RPBE on r2SCAN geometries run on Ag on W's site in amorphous W39Si23N38, mean over sites (remark: not checked against measurements; a learned potential made the glass) finished: substitution energy with bulk Ag and bulk W as reference states = 1.12 eV
rev-vdW-DF2 run on Ge in place of one Ti atom 2.8 Å below the Si/Ti-terminated C54-TiSi2(131) surface, axes a < b < c, Ge relaxes off the site (remark: this method missed its lab check on pure metals; metastable, as a structure with a displaced host atom lies lower) finished: E_sub (Ge replacing Ti, solid Ge and Ti as references) = 3.86 eV, segregation energy E_seg with respect to the same type of site at a depth of 4.6 Å (negative if this site is favoured) = -0.08 eV
RPBE on rescaled rev-vdW-DF2 geometries run on substitutional Ir at the Mo site 4.6 Å below the Si-terminated (10-11) surface of hexagonal MoSi2 (remark: the same calculation in rev-vdW-DF2 missed its lab check on pure metals) finished: E_sub (Ir replacing Mo, solid Ir and Mo as references) = 0.58 eV
r2SCAN+rVV10 on rescaled rev-vdW-DF2 geometries run on Ti(0001) with one Ti atom 4.5 Å below the surface replaced by Sc (remark: the same calculation in rev-vdW-DF2 missed its lab check on pure metals; magnetic, but relaxed without spin) finished: E_sub (Sc replacing Ti, solid Sc and Ti as references) = 0.24 eV
r2SCAN+rVV10 on rescaled rev-vdW-DF2 geometries run on one scandium atom incorporated on the molybdenum sublattice of Mo3Si at 1.5 Å below the silicon-terminated (110) face (remark: the same calculation in rev-vdW-DF2 missed its lab check on pure metals) finished: E_sub (Sc replacing Mo, solid Sc and Mo as references) = -0.03 eV, segregation energy E_seg with respect to the same type of site at a depth of 4.1 Å (negative if this site is favoured) = -0.05 eV
r2SCAN+rVV10 on rescaled rev-vdW-DF2 geometries run on one palladium atom incorporated on the cobalt sublattice of CoSi2 at 3.8 Å below the silicon-terminated (111) face (remark: the same calculation in rev-vdW-DF2 missed its lab check on pure metals; the thin clean slab is slightly more stable with its upper planes slid) finished: energy to replace one cobalt atom with palladium, using solid palladium and ferromagnetic solid cobalt as reservoirs = 0.53 eV
RPBE on rescaled rev-vdW-DF2 geometries run on Si substituted for one Ti atom 0.2 Å below the TiN(100) surface (remark: the same calculation in rev-vdW-DF2 missed its lab check on pure metals) finished: E_sub (Si replacing Ti, solid Si and Ti as references) = 3.48 eV
BEEF-vdW on rescaled rev-vdW-DF2 geometries run on W in place of one Ti atom 3.1 Å below the Si/Ti-terminated TiSi(210) surface, axes b < c < a (remark: the same calculation in rev-vdW-DF2 missed its lab check on pure metals) finished: E_sub (W replacing Ti, solid W and Ti as references) = 1.19 eV, segregation energy E_seg with respect to the same type of site at a depth of 5.1 Å (negative if this site is favoured) = -0.12 eV